Calculated properties

Compound & Space group & Method & Onset of strong absorption (10 per μm) [eV] & Reflectance at 589 nm [%] & Refractive index at 589 nm & Extinction coefficient at 589 nm & Refractive index at 193 nm & Extinction coefficient at 193 nm \\
\hline
BeAg2SiTe4 & I-4 & r2SCAN & 1.930 & 36.97 & 3.780 & 1.069 & 1.634 & 2.046 \\
YLuS3 & Cmcm & PBEsol & 2.522 & 29.60 & 3.356 & 0.309 & 1.906 & 2.018 \\
BiMoN$_3$ & C2/c, no. 15 & HSE06 & 2.166 & 33.46 & 3.701 & 0.387 & 2.112 & 1.848 \\
Cs$_2$LiAgBr$_2$Cl$_2$ & Pmm2, no. 25 & PBEsol & 4.207 & 10.10 & 1.931 & 0.000 & 2.464 & 0.739 \\
BaGeN$_2$ & I-42d, no. 122 & r2SCAN & 3.624 & 19.25 & 2.564 & 0.000 & 2.341 & 1.392 \\
Lu$_2$ZrTiO$_7$ & Imma, no. 74 & HSE06 & 4.819 & 13.36 & 2.152 & 0.000 & 2.339 & 0.692 \\
SnPb$_5$S$_3$Te$_3$ & Cm, no. 8 & r2SCAN & 1.609 & 52.66 & 5.633 & 1.897 & 0.967 & 1.745 \\
IrBiSe & P213 & r2SCAN & 1.397 & 54.19 & 4.685 & 2.930 & 1.536 & 2.444 \\